Calculated properties

HSE06 gives an O vacancy with 2 N in place of 2 O beside it near the interface of Al2O3 on As-terminated In0.5Ga0.5As(001) (1.0 Å deep in a-Al2O3 from interface 1 (top As-terminated (001) surface of In0.5Ga0.5As)) (remark: one site in one model; a metastable level; includes a wider rearrangement of the stack; this method missed its lab check) an energy of the -1/-2 transition level relative to the valence-band edge of In0.5Ga0.5As of 0.06 eV.
DD-RSH-CAM predicts that a palladium interstitial (Pd_i) in zinc orthostannate [P4_122, No. 91] (remark: a further charge may be stable; a lower state may be missing; this method missed its lab check) has a maximum stable charge state, q_max of 4 e and a lowest value of q among the stable charge states of 0.00 e.
LDA on r²SCAN+rVV10 geometries gives ferroelectric orthorhombic (Pca2_1) ZrO2(001) sandwiched between IrAl(110) electrodes under short-circuit conditions (8 cation layers thick, CsCl-type IrAl strained to match the film, abrupt interfaces, single domain, polarization referenced to cubic fluorite) (remark: the same calculation in r2SCAN+rVV10 missed its lab check; includes any change in the interface's bonding) a change in electron Schottky barrier height on polarization reversal (P away from minus toward the electrode) of -0.38 eV.
PBEsol on HSE06 geometries gives an O vacancy (charge +2; 1.9 Å into the amorphous Al2O3 from the interface; nearest its centre are O at 1.4 Å, Al at 1.7 Å and O at 1.7 Å) in a stack of non-crystalline Al2O3 on the (-201) plane of beta-phase Ga2O3 (remark: atoms' shifts narrowly missed their lab check; one small model of the interface; the glass has partly ordered) a defect-induced Al 2p core-level binding energy shift (initial-state approximation, single atom at 3.2 Å from the defect centre, higher-valued of 2 groups there) of 1.37 eV, an initial-state O 1s core-electron binding energy shift (ΔCEBE) induced by the defect on one atom lying 3.3 Å from its centre, the lower in value of 2 classes at that radius of 0.25 eV, a defect-induced O 1s core-level binding energy shift (initial-state approximation, single atom at 3.3 Å from the defect centre, higher-valued of 2 groups there) of 1.24 eV, a defect-induced initial-state O 1s CLS of a single atom at 3.5 Å from the centre of the defect of 0.89 eV and a defect-induced initial-state Al 2p CLS of a single atom at 3.6 Å from the centre of the defect of 0.32 eV.
r2SCAN gives a hydrogen interstitial (H_i) in zinc-blende gallium phosphide [F-43m, No. 216] (spin state with total moment 1 μB for defect charge 0 and 0 μB for defect charge -1, metastable form of the defect at charge -1) (remark: one charge is never the lowest (negative U); from an extrapolated curve; such barriers missed their lab check, and real ones can be far lower) a classical hole trapping barrier from configuration-coordinate potential energy curves, defect charge -1 before capture of 1.61 eV.
r²SCAN+rVV10 predicts that an isolated Ir adatom at the A step of stepped Al(111) (square microfacet) (remark: this method missed its lab check on metal adatoms; the adatom is metastable, as it's lower once it enters or rearranges the surface) has an adsorption energy of the adatom attached to the step from the lower terrace, free-atom reference (negative = bound) of -8.378 eV.
ωB97M-V/SMD//B3LYP-D4 gives the breaking of the Sc-O bond in a cluster model of Sc2O3, ScCl2(H2O)-OSc(OH)2(H2O), on reaction with H3PO4 in the aqueous phase (3 added explicit waters, c(etchant) = 1 mol/L, via initial addition of the new group to the metal) (remark: this method missed its lab check; includes the metal's uptake of water; the metal may hold too few waters; forms with a further bridge, which can be much lower, were left out) a ΔE_elec of the reactant complex vs. separated reactants of -192.4 kJ/mol, a relative electronic energy of TS1 (Sc–O bond forming, separated reactants = 0) of -188.6 kJ/mol, an electronic energy change from the separated reactants to the first intermediate (metal bearing a new group other than water, bond still intact) of -252.4 kJ/mol, a ΔE_elec of the H-transfer transition state TS2 vs. separated reactants of -227.6 kJ/mol, an electronic energy of IM2 (uncleaved, with a new non-water group attached to the metal) relative to the sum of the isolated reactant energies of -227.3 kJ/mol and an electronic energy of the third transition state (Sc–O bond breaking) with respect to the separated reactants of -216.4 kJ/mol.
G0W0 from r²SCAN + r²SCAN+rVV10 relaxation energies predicts that tungsten incorporated on the lead sublattice (W_Pb) in rock-salt lead selenide (remark: spin-orbit coupling matters here, and is left out; less sure for a partly filled d or f shell; a charge may not be stable; not converged with the cell's size; not checked against measurements) has an ε(+4/+3) − Ev of 0.48 eV.
r²SCAN+rVV10 predicts that Hf0.5Zr0.5O2:Ta,N (P21/c monoclinic) with 12.5% cation-site Ta and 6.25% anion-site N (fully relaxed, single Hf14Zr14Ta4O60N4 SQS) has a Ta effective coordination number of 6.7, an average first-shell bond length of Ta of 2.072 angstrom, a Hf effective coordination number of 6.7, an average first-shell bond length of Hf of 2.128 angstrom, a Zr effective coordination number of 6.7 and an average first-shell bond length of Zr of 2.140 angstrom.
r²SCAN+rVV10 predicts that the reaction Si-O + HBr → Si-Br + H-O of one molecule with one Si-O bond in a-SiOₓ (x = 1.75, Si40O70 model) (one reaction site chosen for its low-lying saddle point, scissile bond 1.65 Å, target Si with a first shell of 3 O and 1 Si, leaving O shared by 2 Si at an angle of 135°) (remark: not checked against measurements; the glass is a bond-switching model) has an encounter complex energy relative to the infinitely separated molecule and glass of -0.18 eV.
LC-ωPBE-D3(BJ)/SMD//B3LYP-D4 gives the H3O⁺-assisted aqueous hydrolysis of the Ti-O bond in the Ti silicate cluster TiF3-OSi(OH)3 (hydrolysis reaction, 3 additional explicit waters, etchant concentration 1 mol/L) (remark: this method missed its lab check; the metal has fewer neighbors than in many solids, so may react far more easily than its film; the metal may hold too few waters; ωB97M-V's barriers on metals are below measured ones; forms with a further bridge, which can be much lower, were left out) an activation free energy at 25 °C (largest rise from the reactants or any earlier minimum) of 50.1 kJ/mol and a log10 of the pseudo-first-order Eyring rate constant per bond in s⁻¹ at 25 °C and 1 mol/L etchant of 4.0.
RPBE//rev-vdW-DF2 gives the reaction chd* → cyclo[CH2CHCHCHCHCH]* + H* on Mo(110) precovered with 2.3 (EtCp) per nm² (1.75 nm² cell, chd: 1,3-cyclohexadiene) (remark: the reactant is unbound in this method, so this means little) an intrinsic activation energy of the surface step, from the adsorbed reactant of 0.24 eV.
HSE06 gives a gallium–germanium defect pair (Ga_Al–Ge_Al) in wurtzite aluminum nitride [P6_3mc, No. 186] (charge 0, spin 1/2, about Cs symmetry, nucleus: Ge with 4 N at 1.96 to 1.99 Å, part of the defect and with the most spin) (remark: this charge is never the stable one; the isotropic part lacks core polarization) an isotropic ⁷³Ge hyperfine constant of -549 MHz and a b(⁷³Ge) (hyperfine tensor with A∥ = a + 2b) of -8.58 MHz.
ωB97M-V/C-PCM//B3LYP-D4 with no outer waters gives the aqueous-phase conversion of [Fe(H2O)6]³⁺ to [Fe(C6H19N4)(OH)(H2O)2]³⁺ by uptake of neutral C6H18N4 and loss of 3 H2O (ligand, in any protonation state: triethylenetetramine) (remark: the same calculation in ωB97M-V/SMD missed its lab check) a log10 of the complex formation constant at 25 °C of 44.1.
ωB97X-D3(BJ) gives gas-phase CH3OH activation by Pt(CH2CHCH2)2 through oxidative addition to yield PtH(CH2CHCH2)2(CH3O) a Pt Hirshfeld charge (first reactant) of 0.27 e, a length of the oxygen–hydrogen bond that reacts in the second reactant of 0.96 angstrom, a MBO(O–H) for the reacting bond in the second reactant of 0.98 and a net atomic charge of O in the second reactant from Hirshfeld analysis of -0.26 e.
HSE06 gives Si dangling bond back-bonded to two Si and one O near the Al2O3/Si(001) interface (0.6 Å into the Si from interface 2, the lower (001) face of Si against Al2O3, total charge 0, reaction: Si-H → H in one of that atom's back bonds) (remark: one path at one site in one model; this method missed its lab check) an Ea,fwd of 2.09 eV, a reverse reaction barrier of 0.06 eV and a reaction energy of 2.03 eV.